DFT results

With r2SCAN+rVV10, we obtain for the 6-cation-layer α-Ga2O3(01-12) slab (corundum, R-3c) in vacuum (indexed on a 5.0 × 5.0 × 13.4 Å cell, bare) (remark: not checked against measurements) an average surface M–O_3c bond length of 1.94 Å, an average Bader charge on surface O atoms bonded to 3 cations of -1.26 e, an average surface M–O_4c bond length of 2.02 Å and an average Bader charge on surface O atoms bonded to 4 cations of -1.29 e.

Calculations on a substrate-free ZrO2 film 6 cation layers thick, cut parallel to the (010) plane of the monoclinic P21/c crystal (with 2 H2O taken up on each face per 27 Å² cell) with r2SCAN+rVV10 (remark: not checked against measurements; sensitive to the arrangement of H) yield a mean bond distance from O to its 3 nearest-neighbor cations at the surface where the vacuum level is lower of 2.11 Å, an average net charge from Bader partitioning for oxygen bonded to 3 cations at the surface with the lower vacuum energy level of -1.31 e, an average bond length of 1-fold cation-coordinated OH at the termination with the lower vacuum level of 2.10 Å, an average net Bader charge of OH with 1 cation neighbor at the lower-vacuum-level surface of -0.70 e, an average bond length d of OH with 2 cation neighbors on the lower-vacuum-level side of 2.15 Å and a mean Bader charge on OH coordinated to 2 cations on the lower-vacuum-level side of -0.68 e.

With r2SCAN+rVV10, we obtain for a freestanding HfO2 membrane with (101) faces and 8 cation layers, derived from the polar oIII polymorph (Pca2_1) (polar axis c, with 1 × (3 O replaced by 2 N) on each face per 36 Å² cell, faces named by its polarization as cut) (remark: not checked against measurements; the film left that phase as it relaxed, and what it became depends on the search) an average M–O_3c bond length on the negative polar face of 2.13 Å and an average net Bader charge of O with 3 cation neighbors at the P− surface of -1.33 e.

With r2SCAN+rVV10, we obtain for a freestanding Hf0.5Zr0.5O2 membrane with (011) faces and 8 cation layers, derived from the polar oIII polymorph (Pca2_1) (polar axis c, Hf and Zr in alternate planes, bare, faces named by its polarization as cut) (remark: not checked against measurements; the film left that phase as it relaxed, and what it became depends on the search) a ⟨M–O⟩ bond length of 3-coordinated O at the positive polar (P⁺) termination of 2.15 Å and a ⟨q_Bader⟩ of O_3c at the positive polar surface of -1.31 e.

With r2SCAN+rVV10, we obtain for a free-standing (10-10) film of 12 cation layers cut from α (corundum, R-3c) Al2O3 (indexed on a 4.8 × 4.8 × 13.0 Å cell, with 2 × (O replaced by 2 F) on each face per 62 Å² cell) (remark: not checked against measurements) a mean bond distance from O to its 3 nearest-neighbor cations at the surface where the vacuum level is higher of 1.82 Å and a mean Bader charge on O atoms coordinated to 3 cations on the higher-vacuum-level face of -1.65 e.

Calculations on an unsupported w-AlN(10-10) film (P6_3mc, 6 cation layers) (2×1 cell, with 1 H2O taken up on each face per 31 Å² cell) with r2SCAN+rVV10 (remark: not checked against measurements) yield an average surface M–O_3c bond length of 1.83 Å and an average Bader charge on surface O atoms bonded to 3 cations of -1.71 e.

Calculations on an unsupported w-ZnO(10-10) film (P6_3mc, 6 cation layers) (2×1 cell, with 1 H2O taken up on each face per 34 Å² cell) with r2SCAN+rVV10 (remark: not checked against measurements) yield an average surface M–O_3c bond length of 1.89 Å, an average Bader charge on surface O atoms bonded to 3 cations of -1.23 e, an average surface M–O_4c bond length of 1.97 Å, an average Bader charge on surface O atoms bonded to 4 cations of -1.26 e, a ⟨M–OH⟩ bond length for surface OH on 1 metal center of 1.89 Å and a mean Bader charge of surface μ_1-OH of -0.67 e.

Calculations on a substrate-free ultrathin film of anatase-type TiO2 (parent space group I41/amd, (101) orientation, 4 cation layers) (2×1 cell, with 2 × (O added as a peroxide) on each face per 39 Å² cell) with r2SCAN+rVV10 (remark: not checked against measurements) yield an average surface M–O_3c bond length of 1.96 Å, an average Bader charge on surface O atoms bonded to 3 cations of -1.16 e, a mean bond length of peroxide O bound to 2 cations (at the surface) of 2.02 Å and a mean Bader charge of peroxide O bound to 2 cations (at the surface) of -0.55 e.